First-principles data

Q: What does HSE06 on r²SCAN geometries give for a Zn atom (neighbours O at 1.95, 1.96 and 2.01 Å; H at 1.64 Å; nearest metal Ga at 2.83 Å; 1.64 Å from the defect) at interstitial H (charge -1; as H on metal; nearest metals Zn at 1.7 Å, Ga at 1.7 Å, Ga at 3.1 Å, In at 3.4 Å and In at 3.4 Å) in InGaZnO4 in the amorphous state (remark: such values missed their lab check; a learned potential made the glass; usually not the lowest form at this charge; includes a lasting rearrangement of the glass)?
A: The ⁶⁷Zn quadrupole coupling C_Q (eQV_zz/h) is 21.5 MHz and the EFG asymmetry parameter η is 0.76.

Task: estimate the HSE06 on r²SCAN geometries result for a Zn atom (bonded to 5 O; to 4 O without the defect; 2.68 Å from the defect) at interstitial H (charge -1; as a hydroxyl; nearest metals Zn at 2.0 Å, Zn at 2.2 Å, Zn at 2.6 Å, In at 2.6 Å and Zn at 2.7 Å) in amorphous In-Zn-O with In:Zn = 1:3 (remark: such values missed their lab check; a learned potential made the glass; it may ionize in a larger cell; metals trap two of the electrons, and in HSE06 such forms are almost never as stable as charge +1).
Answer: ⁶⁷Zn quadrupole coupling C_Q (eQV_zz/h) -11.0 MHz

Task: estimate the LAK on r²SCAN geometries result for a Zn atom (bonded to 4 O; 3.64 Å from the defect) at interstitial H (charge +1; as a hydroxyl; nearest metals Zn at 2.6 Å, Zn at 2.6 Å, In at 2.6 Å, Zn at 2.8 Å and Zn at 2.8 Å) in amorphous In-Ga-Zn-O (In:Ga:Zn = 5:1:6) (remark: such values missed their lab check; a learned potential made the glass; includes a lasting rearrangement of the glass).
Answer: ⁶⁷Zn quadrupole coupling C_Q (eQV_zz/h) 21.0 MHz

Q: What does r2SCAN give for a Zn atom (bonded to 4 O at 1.89 to 2.04 Å) in amorphous In-Ga-Zn oxide (In:Ga:Zn = 1:1:4) (defect-free, quenched sample 1) (remark: such values missed their lab check; a learned potential made the glass)?
A: The ⁶⁷Zn quadrupole coupling C_Q (eQV_zz/h) is 37.1 MHz and the EFG asymmetry parameter η is 0.52.

Task: estimate the r2SCAN result for a Zn atom (bonded to 4 O; 3.70 Å from the defect) at interstitial H (charge +1; as a hydroxyl; nearest metals Ga at 2.3 Å, Zn at 2.7 Å, In at 2.7 Å, Ga at 2.9 Å and In at 2.9 Å) in amorphous In-Ga-Zn-O (In:Ga:Zn = 1:3:2) (remark: such values missed their lab check; a learned potential made the glass; the sign means little, as η is near 1).
Answer: ⁶⁷Zn quadrupole coupling C_Q (eQV_zz/h) 21.9 MHz and EFG asymmetry parameter η 0.91

Task: estimate the LAK on r²SCAN geometries result for a Zn atom (bonded to 4 O at 1.91 to 2.20 Å) in amorphous In-Ga-Zn-O (In:Ga:Zn = 1:2:1) (defect-free, quenched sample 2) (remark: such values missed their lab check; a learned potential made the glass).
Answer: ⁶⁷Zn quadrupole coupling C_Q (eQV_zz/h) 29.1 MHz

Task: estimate the HSE06 on r²SCAN geometries result for a Zn atom (bonded to 4 O; 2.50 Å from the defect) at interstitial H (charge +1; as a hydroxyl; nearest metals Ga at 2.4 Å, Zn at 2.5 Å, Zn at 2.5 Å, Ga at 2.7 Å and Ga at 2.8 Å) in amorphous Ga-Zn-O with Ga:Zn = 2:1 (remark: such values missed their lab check; a learned potential made the glass).
Answer: ⁶⁷Zn quadrupole coupling C_Q (eQV_zz/h) 21.4 MHz

Q: What does HSE06 on r²SCAN geometries give for a Zn atom (bonded to 4 O; to 5 O without the defect; 3.03 Å from the defect) at an O vacancy (charge +2; the missing O was bonded to 1 In and 3 Zn; nearest metals Zn at 2.2 Å, In at 2.4 Å, Zn at 2.8 Å, Ga at 3.0 Å and Zn at 3.0 Å) in amorphous In-Ga-Zn-O (In:Ga:Zn = 1:3:6) (remark: such values missed their lab check; a learned potential made the glass)?
A: The ⁶⁷Zn quadrupole coupling C_Q (eQV_zz/h) is 28.3 MHz.

Task: estimate the HSE06 on r²SCAN geometries result for a Zn atom (bonded to 5 O; 2.46 Å from the defect) at interstitial H (charge -1; as a hydroxyl; nearest metals Zn at 2.5 Å, Ga at 2.5 Å, In at 2.7 Å, Ga at 2.8 Å and Ga at 2.8 Å) in amorphous In-Ga-Zn oxide (In:Ga:Zn = 2:2:1) (remark: such values missed their lab check; a learned potential made the glass; metals trap two of the electrons, and in HSE06 such forms are almost never as stable as charge +1).
Answer: ⁶⁷Zn quadrupole coupling C_Q (eQV_zz/h) 15.4 MHz

Task: estimate the HSE06 on r²SCAN geometries result for a Zn atom (bonded to 3 O; 3.78 Å from the defect) at an O vacancy (charge 0; the missing O was bonded to 2 In and 2 Zn; nearest metals In at 2.1 Å, Zn at 2.1 Å, Zn at 2.6 Å, In at 3.2 Å and In at 3.5 Å) in amorphous In-Ga-Zn oxide (In:Ga:Zn = 4:2:3) (remark: such values missed their lab check; a learned potential made the glass; it may ionize in a larger cell; includes a lasting rearrangement of the glass).
Answer: ⁶⁷Zn quadrupole coupling C_Q (eQV_zz/h) 50.9 MHz

Task: estimate the HSE06 on r²SCAN geometries result for a Zn atom (bonded to 5 O at 2.02 to 2.18 Å) in amorphous In-Zn oxide (In:Zn = 1:2) (defect-free, quenched sample 1) (remark: such values missed their lab check; a learned potential made the glass).
Answer: ⁶⁷Zn quadrupole coupling C_Q (eQV_zz/h) 15.6 MHz

Q: What does HSE06 on r²SCAN geometries give for a Zn atom (bonded to 4 O at 1.93 to 2.11 Å) in amorphous In-Ga-Zn-O (In:Ga:Zn = 5:1:3) (defect-free, quenched sample 2) (remark: such values missed their lab check; a learned potential made the glass)?
A: The ⁶⁷Zn quadrupole coupling C_Q (eQV_zz/h) is 29.7 MHz.

Task: estimate the HSE06 on r²SCAN geometries result for a Zn atom (bonded to 4 O at 1.94 to 2.00 Å) in amorphous In-Ga-Zn-O (In:Ga:Zn = 3:1:2) (defect-free, quenched sample 4) (remark: such values missed their lab check; a learned potential made the glass).
Answer: ⁶⁷Zn quadrupole coupling C_Q (eQV_zz/h) 21.8 MHz

Q: What does LAK on r²SCAN geometries give for a Zn atom (bonded to 5 O at 2.03 to 2.09 Å) in amorphous In-Ga-Zn-O (In:Ga:Zn = 1:1:2) (defect-free, quenched sample 2) (remark: such values missed their lab check; a learned potential made the glass)?
A: The ⁶⁷Zn quadrupole coupling C_Q (eQV_zz/h) is 18.5 MHz.

Q: What does HSE06 on r²SCAN geometries give for a Zn atom (bonded to 4 O; 3.42 Å from the defect) at interstitial H (charge +1; as a hydroxyl; nearest metals Ga at 2.5 Å, Zn at 2.6 Å, In at 2.7 Å, Zn at 2.8 Å and In at 3.0 Å) in amorphous In-Ga-Zn oxide (In:Ga:Zn = 2:1:1) (remark: such values missed their lab check; a learned potential made the glass; includes a lasting rearrangement of the glass; the sign means little, as η is near 1)?
A: The ⁶⁷Zn quadrupole coupling C_Q (eQV_zz/h) is -27.6 MHz.